Simulation summary

formula & case & method & remark & IR intensity per cell summed over both in-plane directions [km/mol] \\
\hline
amorphous SiO2 with 4.1 OH per nm² & band of the antisymmetric C-H stretch of CH3 bonded to O (the higher in wavenumber of 2 such; 3 modes per cell) at the reacting site after the step O-H* + O-Hf(OMe)3* → (O)2Hf(OMe)2* + MeOH (earlier: Hf(OMe)4 monomer binds at O-H and loses OMe as MeOH), 1.5 nm² cell & DFT (PBEsol) & not checked against measurements; one small patch, and a learned potential made the glass; the product may have lower forms; rough, from few k-points & 49 \\